the gas-phase dissociative ionization e⁻ + NbF5(PMe3) → NbF4(PMe3) + F⁺ + 2 e⁻ was studied in r2SCAN-D4//ωB97X-D3(BJ) (remark: not checked against measurements), where its thermodynamic threshold (T = 0 K) equals 23.14 eV.
an extra Ti atom in amorphous NbN (relaxed from the largest voids, mean over sites) was studied in r²SCAN (remark: this method missed its lab check; a learned potential made the glass; some hops end in hardly any well; an estimate, as the glass settled further at some sites; the glass settled further at some sites; single hops understate the barrier to diffusion), where its E_sol at the TS of the minimum-barrier hop (vs. bulk Ti) equals 0.09 eV.
the pre-reaction complex of the gas-phase insertion RhH(CO)4 + SiHCl → Rh(SiH2Cl)(CO)4 (singlet) was studied in ωB97M-V//ωB97X-D3(BJ) (remark: not checked against measurements), where its H − H(separated reactants) at 298 K equals -35.8 kJ/mol.
The reaction O-H* + MoO2Cl2 → O-MoO2Cl* + HCl (first ligand exchange) on hydroxylated m-ZrO2(-111) surface with 2.3 nm⁻² terminal OH, 2.3 nm⁻² bridging OH and 2.3 nm⁻² H2O (1.33 nm² cell) was studied in r2SCAN+rVV10 (remark: other bonds change too; the saddle covers only part of the step; the saddle may be that of another motion), where its zero-point vibrational energy (ZPVE) correction to the barrier from the adsorbed state equals -0.05 eV and its ΔZPE‡ relative to the separated reactants equals 0.04 eV.
Within r2SCAN+rVV10, a W atom (bonded to 6 F, and to O of the surface) of intact adsorbed WF6 on a-Si2N2O terminated by NH2 (1.7 nm⁻²), OH (3.4 nm⁻²) and NH (3.4 nm⁻²) (coverage 0.85 per nm²) (remark: one small patch, and a learned potential made the glass; the surface is metastable, as it has a lower form; a bond of the surface opens) is found to have a d_min(W–F) of 1.85 Å, a longest W-F bond distance of 1.99 Å, a d(W–O_surf) of 1.85 Å and a height relative to the topmost heavy atom of the surface before adsorption of 0.7 Å.
the reaction SiH3N(CH3)2* → N(CH3)2* + SiH3* on Co/Si-terminated CoSi(100) precovered with 1.9 (EtCp) per nm² (1.56 nm² cell) was studied in harmonic transition-state theory on rev-vdW-DF2 (remark: this method missed its lab check on clean surfaces' barriers; an adsorbed state may be short-lived; it may split as it lands; only an estimate, as no saddle converged; may be too fast, as any rise to the separated fragments isn't counted), where its log10 k_fwd (s⁻¹) at 200 °C equals 5.1, its log10 k_fwd (s⁻¹) at 300 °C equals 6.6 and its log10 k_fwd (s⁻¹) at 400 °C equals 7.6.
Within r2SCAN ΔSCF on r2SCAN+rVV10 geometries, a C atom (bonded to H and 2 C, and to Ni of the surface; one of 2 alike) of intact adsorbed pyridine on clean (010)-oriented NiSi surface (Pnma convention, b shorter than a and c) (coverage 0.89 per nm²) (remark: not checked against measurements; the thin slab distorts; the surface is metastable, as it has a lower form) is found to have a core-level C 1s binding-energy shift (relative to C bonded to H and 2 C in gaseous pyridine, a mean over 2 such atoms, after adding the adsorbate-free surface's work function) of -1.61 eV, an initial-state part of the C 1s shift (relative to C bonded to H and 2 C in gaseous pyridine, a mean over 2 such atoms, after adding the adsorbate-free surface's work function) of 1.24 eV and a final-state (screening) part of the C 1s shift (relative to C bonded to H and 2 C in gaseous pyridine, a mean over 2 such atoms, after adding the adsorbate-free surface's work function) of -2.85 eV.
The etch step (*O)3SiCl + HF(g) → (*O)2SiClF + *OH (HF breaking the Si-O back bond) on Cl/α-cristobalite SiO2(101) at a coverage of 4.9 nm⁻² (1.63 nm² cell) was studied in transition-state theory on rev-vdW-DF2//r2SCAN+rVV10 (remark: r2SCAN+rVV10 missed its lab check on barriers), where its log10(r/s⁻¹) for barrier crossing per vacant site from the gas at 1 Torr and 25 °C equals -13.5, its log10(r/s⁻¹) for barrier crossing per vacant site from the gas at 1 Torr and 250 °C equals -6.7, its log10(r/s⁻¹) for barrier crossing per vacant site from the gas at 1 Torr and 600 °C equals -3.0, its log10 of the elementary-step rate constant in s⁻¹ from the adsorbed state at T = 25 °C equals -7.0 and its log10 of the elementary-step rate constant in s⁻¹ from the adsorbed state at T = 250 °C equals 1.0.